{"compound": "bare Ru(0001)", "system": "C atom (in CH3; bonded to 3 H, and to 3 Ru of the surface) of reacted AlMe2Cl (split into CH3Al (on Ru), CH3 (on Ru) and Cl (on Ru)), coverage 0.99 per nm²", "method": "r²SCAN ΔSCF on r²SCAN+rVV10 geometries", "remark": "not checked against measurements; other products may be lower", "C 1s binding energy shift relative to C bonded to 3 H and Al in gas-phase AlMe2Cl, with the work function of the adsorbate-free surface added [eV]": -0.75, "initial-state part of the C 1s shift (relative to C bonded to 3 H and Al in gaseous AlMe2Cl, after adding the adsorbate-free surface's work function) [eV]": 2.51, "final-state (screening) part of the C 1s shift (relative to C bonded to 3 H and Al in gaseous AlMe2Cl, after adding the adsorbate-free surface's work function) [eV]": -3.26}
{"compound": "gaseous InHI2", "system": "name: hydridodiiodoindium", "method": "B2GP-PLYP-D3(BJ)//ωB97X-D3(BJ)", "remark": "not checked against measurements", "IE_v [eV]": 9.41, "adiabatic IE [eV]": 9.01, "adiabatic electron affinity E_ea [eV]": 1.80}
{"compound": "S_Al in IrAl(110) (top surface layer, Al/Ir-terminated)", "system": "S moves off-site on relaxation", "method": "BEEF-vdW on rescaled rev-vdW-DF2 geometries", "remark": "the same calculation in rev-vdW-DF2 missed its lab check on pure metals", "E_f(S_Al) referenced to H2S(g) − H2(g) and solid Al [eV]": 1.25, "energy of segregation from the corresponding site 4.4 Å deep to this site (negative if favorable) [eV]": -3.12}
{"compound": "wurtzite GaN", "space_group": "P63mc", "system": "Sc on Ga's site, neutral, 1e20 defects/cm³", "method": "PBEsol (partly with r²SCAN force constants) + T-matrix and Boltzmann transport", "remark": "the same calculation in r2SCAN missed its lab check; from a small supercell, whose images affect the defect strongly", "in-plane (⊥ c) lattice thermal conductivity at room temperature [W/mK]": 167, "κ_L ∥ c at room temperature [W/mK]": 159}